Calculated properties

monoclinic HfO₂, pair made of nitrogen replacing oxygen and calcium replacing hafnium (N_{O}–Ca_{Hf}), charge -2, spin 1/2, on the O site with 4 Hf at a mean 2.20 Å, about C1 symmetry, nucleus: Hf with 6 O at 2.08 to 2.24 Å and 1 N at 2.19 Å, 2.19 Å from the atom with the most spin by DD-PBE0 on HSE06 geometries (remark: the isotropic part lacks core polarization) -> isotropic component of the ¹⁷⁷Hf hyperfine tensor -20.3 MHz, ¹⁷⁷Hf dipolar HFC A_dip (A∥ = A_iso + 2A_dip) -0.94 MHz